DFT results

polar o-Hf0.5Zr0.5O2 with 6.25% of the cations replaced by Ga and 1.56% of the O sites left vacant as compensation, (001) layer under equibiaxial strain of 0%, one Hf15Zr15Ga2O63 special quasi-random cell, domain-wall-free switching with interchange of spacer and polar sublayers by r²SCAN+rVV10 (remark: not checked against measurements) → barrier height for polarization switching 41.8 meV per formula unit, relative energy of the reversed state (initial state = 0, dopants not redistributed) 21.4 meV per formula unit, spontaneous polarisation along c, taken as half the switched charge 45.3 μC/cm²
B-substituted wurtzite Al0.67Sc0.33N (8.33% cation-site substitution), (0001) film, equibiaxial strain -3%, one SQS realization (Al28Sc16B4N48), lowest unconstrained path found for polarization switching in 48 f.u. by DFT-LDA (remark: not checked against measurements) → barrier height for polarization switching 43.4 meV per formula unit
wz-AlN:Mg,Si with 4.17% Mg and 4.17% Si as percentages of all cation sites, zero external stress, single Al44Mg2Si2N48 SQS cell, concerted ferroelectric switching via layered hexagonal geometry by DFT-LDA (remark: not checked against measurements) → barrier height for polarization switching 197.6 meV per formula unit, relative energy of the reversed state (initial state = 0, dopants not redistributed) 0.9 meV per formula unit, spontaneous polarisation along c, taken as half the switched charge 136.1 μC/cm²
Sc-substituted wurtzite AlN (27.1% cation-site substitution), uniform switching path through layered-hexagonal, (0001) film, ε_biax = +1%, one quasirandom Al35Sc13N48 cell by r²SCAN+rVV10 (remark: not checked against measurements) → barrier height for polarization switching 206.5 meV per formula unit, relative energy of the reversed state (initial state = 0, dopants not redistributed) 2.9 meV per formula unit
wz-GaN:Sc (16.7 at.% of cations) with Sc in unbroken [0001] columns, zero stress, Ga40Sc8N48 supercell, homogeneous polarization switching via the layered hexagonal phase by HSE06 on r²SCAN+rVV10 geometries (remark: not checked against measurements) → barrier height for polarization switching 350.1 meV per formula unit
polar orthorhombic (Pca21) ZrO2 with Ca on 3.12% of the cation sites and Mo on 3.12% of the cation sites, stress-free, one quasi-random Zr30CaMoO64 cell, uniform polarization reversal through the tetragonal structure by DFT-LDA (remark: not checked against measurements) → barrier height for polarization switching 29.6 meV per formula unit, relative energy of the reversed state (initial state = 0, dopants not redistributed) -3.3 meV per formula unit, spontaneous polarisation along c, taken as half the switched charge 56.1 μC/cm²
polar o-Hf0.5Zr0.5O2 with 3.12% of the cations replaced by Mn and 1.56% of the O sites left vacant as compensation, fully relaxed at zero stress, one Zr16Hf15MnO63 special quasirandom structure, uniform switching path that exchanges the polar and spacer layers by HSE06 on r²SCAN+rVV10 geometries (remark: not checked against measurements; may be too low, as this method's own top may lie elsewhere; another path to the same state is lower) → barrier height for polarization switching 59.2 meV per formula unit
polar orthorhombic (Pca21) HfO2 with Mg on 3.12% of the cation sites and compensating vacancies on 1.56% of the O sites, (111) film at 0% biaxial strain, one quasi-random Hf31MgO63 cell, lowest unconstrained path found for polarization reversal in 32 formula units by r²SCAN+rVV10 (remark: not checked against measurements) → barrier height for polarization switching 46.3 meV per formula unit
polar orthorhombic (Pca21) Hf0.5Zr0.5O2 with La on 6.25% of the cation sites and compensating vacancies on 1.56% of the O sites, (111) film at -1% biaxial strain, one quasi-random Hf15Zr15La2O63 cell, uniform polarization reversal with oxygen crossing the cation planes, through Pbcm by r²SCAN+rVV10 (remark: not checked against measurements) → barrier height for polarization switching 131.8 meV per formula unit, relative energy of the reversed state (initial state = 0, dopants not redistributed) 8.3 meV per formula unit, spontaneous polarisation along c, taken as half the switched charge 64.2 μC/cm², out-of-plane P_s 37.8 μC/cm²
polar orthorhombic (Pca21) HfO2 with 12.5% Ce on the cation sites, the dopants clustered on neighbouring sites, stress-free conditions, Hf28Ce4O64 computational cell, concerted polarization reversal of the whole cell via the tetragonal state by DFT (r2SCAN) (remark: not checked against measurements) → barrier height for polarization switching 59.4 meV per formula unit, relative energy of the reversed state (initial state = 0, dopants not redistributed) 0.0 meV per formula unit, spontaneous polarisation along c, taken as half the switched charge 46.3 μC/cm²
yttrium- and gadolinium-doped Pca2_1 HfO2 with the two dopants on 3.12% and 3.12% of the cation sites respectively and 1.56% of the O sites vacant for charge compensation, fully relaxed at zero stress, one Hf30YGdO63 special quasirandom structure, uniform switching path that exchanges the polar and spacer layers by r²SCAN+rVV10 (remark: not checked against measurements; another path to the same state is lower) → barrier height for polarization switching 94.3 meV per formula unit
polar orthorhombic (Pca21) HfO2, (011) film at -2% biaxial strain, uniform polarization reversal through the tetragonal structure by DFT (r2SCAN) (remark: not checked against measurements) → barrier height for polarization switching 75.8 meV per formula unit, spontaneous polarisation along c, taken as half the switched charge 56.6 μC/cm²
cation–anion codoped Pca2₁ ZrO2 (Gd on 6.25% of cation sites, F on 3.12% of anion sites), fully relaxed, one Zr30Gd2O62F2 SQS, lowest unconstrained polarization switching pathway found for 32 f.u. by r²SCAN+rVV10 (remark: not checked against measurements) → barrier height for polarization switching 35.1 meV per formula unit
wurtzite AlN with Ca on 8.33% of the cation sites and V on 4.17% of the cation sites, stress-free, one quasi-random Al42Ca4V2N48 cell, lowest unconstrained path found for polarization reversal in 48 formula units by HSE06 on r²SCAN+rVV10 geometries (remark: not checked against measurements) → barrier height for polarization switching 64.1 meV per formula unit
polar orthorhombic (Pca21) HfO2 with Al on 6.25% of the cation sites and compensating vacancies on 1.56% of the O sites, (001) film at -3% biaxial strain, one quasi-random Hf30Al2O63 cell, uniform polarization reversal with oxygen crossing the cation planes, through Pbcm by HSE06 on r²SCAN+rVV10 geometries (remark: not checked against measurements) → barrier height for polarization switching 136.0 meV per formula unit
polar o-HfO2 with 12.5% of the cations replaced by Gd and 3.12% of the O sites left vacant as compensation, zero stress, one Hf28Gd4O62 SQS supercell, coherent switching, oxygen moving across the cation planes, Pbcm pathway by HSE06 on r²SCAN+rVV10 geometries (remark: not checked against measurements) → barrier height for polarization switching 202.0 meV per formula unit